First-principles data

LaCo2As2 (space group No. 69) by WC => N(E) within ~0.4 eV of EF 0.723 states/eV per atom, degree of spin polarisation around EF -13.48 %, maximum local spin moment 0.830 μB
In2Al5N4As3 (space group No. 160) by GAM => N(E) within ~0.4 eV of EF 0.261 states/eV per atom
Cu3SbTe4 (space group No. 215) by r²SCAN+D4 => N(E) within ~0.4 eV of EF 0.398 states/eV per atom
Pt3Pd6Tl2Cd (space group No. 12) by WC => N(E) within ~0.4 eV of EF 0.839 states/eV per atom
Pt2Zn5Au (space group No. 139) by r²SCAN+rVV10+SOC => N(E) within ~0.4 eV of EF 0.261 states/eV per atom
La4Pt2Cu5Ag (space group No. 42) by WC => N(E) within ~0.4 eV of EF 0.634 states/eV per atom
TaNb2AlB8 (space group P6/mmm) by MS-PBEl => N(E) within ~0.4 eV of EF 0.237 states/eV per atom
AgGeSiP3 (space group P1) by SG4 => N(E) within ~0.4 eV of EF 0.148 states/eV per atom
Sr3Ca3CoCu2Al3 (space group Cm), at 2 GPa by r2SCAN => N(E) within ~0.4 eV of EF 0.824 states/eV per atom
TaNb2C2 (space group No. 12) by HSE12s => N(E) within ~0.4 eV of EF 0.308 states/eV per atom
Sr2MgIn3 (space group Cm) by LDA => N(E) within ~0.4 eV of EF 0.461 states/eV per atom
Ir2ZnAl (space group I4/mmm) by optB88-vdW => N(E) within ~0.4 eV of EF 0.304 states/eV per atom
ScNbGe (space group No. 129) by r²SCAN+rVV10 => N(E) within ~0.4 eV of EF 0.717 states/eV per atom
HfTeSe (space group C2/m) by MS2 => N(E) within ~0.4 eV of EF 0.155 states/eV per atom
Sc3NiAl4 (space group No. 229) by vdW-DF-C09 => N(E) within ~0.4 eV of EF 0.678 states/eV per atom
BaSrNb2O6 (space group Fm-3m) by LDA => N(E) within ~0.4 eV of EF 0.239 states/eV per atom, arithmetic mean of the Voigt and Reuss shear moduli 94.35 GPa, Hill Young's modulus EH 244.7 GPa, Poisson's ratio (Hill) 0.297, polycrystalline longitudinal sound velocity 7.167 km s⁻¹, vt (polycrystal) 3.853 km s⁻¹
Ni2CuAl3 (space group P2/m) by r2SCAN => N(E) within ~0.4 eV of EF 0.293 states/eV per atom
LaGaAl3 (space group No. 42) by HSE06 => N(E) within ~0.4 eV of EF 0.398 states/eV per atom
Rb3WS4 (space group I-43m) by r²SCAN+SOC => N(E) within ~0.4 eV of EF 0.574 states/eV per atom
Ba2LiMgAu4Zn4 (space group C2/m) by r²SCAN+rVV10 => N(E) within ~0.4 eV of EF 0.427 states/eV per atom
W2TiMoSe8 (space group No. 25), strained +1.5% in shear between [010] and [100] by HSE06 => N(E) within ~0.4 eV of EF 0.204 states/eV per atom
Cd3Pd3Zn2 (space group No. 71) by r²SCAN+rVV10 => N(E) within ~0.4 eV of EF 0.259 states/eV per atom
Pt3Si (space group I4/mcm) by HISS => N(E) within ~0.4 eV of EF 0.218 states/eV per atom, highest Gamma-point phonon wavenumber of the calculated cell 408.4 cm⁻¹
MnCoNi4 (space group Pmm2) by r2SCAN => N(E) within ~0.4 eV of EF 0.835 states/eV per atom, degree of spin polarisation around EF -63.77 %, highest Gamma-point phonon wavenumber of the calculated cell 357.1 cm⁻¹, maximum local spin moment 3.656 μB
TaSi2 (space group No. 70) by r2SCAN => N(E) within ~0.4 eV of EF 0.251 states/eV per atom, highest Gamma-point phonon wavenumber of the calculated cell 437.3 cm⁻¹
InGa4AlNSb5 (space group No. 8) by HSE06 => N(E) within ~0.4 eV of EF 0.099 states/eV per atom
Zr4Fe4AlGa (space group C2/m) by WC => N(E) within ~0.4 eV of EF 0.932 states/eV per atom
BaPt4Au (space group P-6m2) by r2SCAN => N(E) within ~0.4 eV of EF 0.634 states/eV per atom, highest Gamma-point phonon wavenumber of the calculated cell 194.8 cm⁻¹, BaPt5–BaAu5 mixing energy (P6/mmm endmembers as reference) -8.689 meV/atom
CrAu5 (space group No. 65), -1.5% equibiaxial strain in (001) by r²SCAN+rVV10 => N(E) within ~0.4 eV of EF 0.317 states/eV per atom, maximum local spin moment 3.938 μB
Hf2ZrTi3Nb3Ga3 (space group No. 35) by HSE06 => N(E) within ~0.4 eV of EF 0.815 states/eV per atom, HfTiNbGa–ZrTiNbGa mixing energy (P4mm endmembers as reference) 0.339 meV/atom
In2Al4P3Bi3 (space group No. 156) by LDA => N(E) within ~0.4 eV of EF 0.164 states/eV per atom
BaCaAg2Sn2 (space group C2) by PBEsol => N(E) within ~0.4 eV of EF 0.347 states/eV per atom, highest Gamma-point phonon wavenumber of the calculated cell 164.8 cm⁻¹, BaAgSn–CaAgSn mixing energy (Imm2 endmembers as reference) 14.00 meV/atom